Simulation summary

Crystal  System  Method  min. nonbonded d(H···Cl), H in adsorbate, Cl in surface [Å]  Largest change in C-H bond length on adsorption [Å]  Largest change in C–C bond distance upon adsorption [Å]
C2H6 adsorbed on Si(111), with one Cl on each top Si atom  coverage 0.87 per nm², intact  r2SCAN+rVV10  3.02  0.001  0.000